- PbB2GeO6 in R-3: DFT-r2SCAN calculated E$_{g}$^dir 5.090 eV
- CdAu$_{2}$SiS$_{4}$ in Pmn2$_{1}$, #31: vdW-DF-cx calculated E$_{g}$^dir 1.656 eV
- Li2SiSSe2 in Imm2: DFT-HSE06 calculated E$_{g}$^dir 1.416 eV
- Al$_{3}$GaSbAs$_{3}$ in R3m, #160, -1.2% [1$\bar{1}$00] uniaxial strain: DFT-HSE06 calculated E$_{g}$^dir 1.329 eV, elastic strain energy 1.214 meV/atom, uniaxial normal stress (compression negative) -1.325 GPa
- Bi$_{2}$CaO$_{4}$ in C2/m, #12: DFT-r2SCAN calculated E$_{g}$^dir 2.482 eV
- In2PAs in P3m1: HSEsol calculated E$_{g}$^dir 0.716 eV
- ScSbO$_{4}$ in P2$_{1}$/c, #14: mTASK calculated E$_{g}$^dir 3.926 eV
- TiSiC$_{2}$ in P$\bar{4}$m2, #115, +2% [001] uniaxial strain: mBJ calculated E$_{g}$^dir 0.860 eV
- SnGe2Br6 in C2/m: EV93 calculated E$_{g}$^dir 2.276 eV
- ZnCdMg$_{2}$Te$_{2}$Se$_{2}$ in Pmm2, #25: r2SCAN+SOC calculated E$_{g}$^dir 1.590 eV
- TaGaBa$_{2}$O$_{6}$ in P4/mmm, #123: DFT-HSE06 calculated E$_{g}$^dir 3.014 eV
- NaICl$_{2}$ in C2/c, #15, +1% (001) biaxial strain: PBE0 calculated E$_{g}$^dir 3.495 eV, elastic strain energy 0.230 meV/atom, average in-plane normal stress (+ tensile, − compressive) 0.116 GPa
- 3R-AlAgO$_{2}$: DFT (LDA) calculated E$_{g}$^dir 2.748 eV
- Cd$_{2}$HgTe$_{3}$ in Pmn2$_{1}$, #31: HSE12s calculated E$_{g}$^dir 0.950 eV
- Pb3MgSe2Te2 in R3m: DFT-HSE06 calculated E$_{g}$^dir 1.018 eV
- HfSeTe in P3m1, +3% biaxial strain in the (0001) plane: HSE06+D3(BJ) calculated E$_{g}$^dir 1.402 eV, elastic strain energy 16.12 meV/atom, average in-plane normal stress (+ tensile, − compressive) 3.325 GPa
- Sc2AlN3 in I4/mmm, +2.25% uniaxial strain along [001], other dimensions held: GW (G₀W₀@r2SCAN) calculated E$_{g}$^dir 1.622 eV
- CuNa$_{2}$RbS$_{2}$ in I4/mmm, #139: DD-r2SCANH calculated E$_{g}$^dir 4.819 eV
- Mg$_{2}$BaN$_{2}$ in P$\bar{3}$m1, #164, under 12 GPa pressure: DFT-r2SCAN calculated E$_{g}$^dir 1.470 eV
- AlAgRb$_{2}$I$_{6}$ in Fm$\bar{3}$m, #225: HISS calculated E$_{g}$^dir 1.188 eV
- YCuSSe in P3m1: DFT-PBEsol calculated E$_{g}$^dir 1.559 eV
- GaMg$_{2}$AgO$_{4}$ in I$\bar{4}$2m, #121: DFT-HSE06 calculated E$_{g}$^dir 2.919 eV
- ScTaO4 in Cmc21: RS-DDH calculated E$_{g}$^dir 5.786 eV
- AlSCl in P3m1, #156, +1.5% [1$\bar{1}$00] uniaxial strain: DFT-PBEsol calculated E$_{g}$^dir 3.591 eV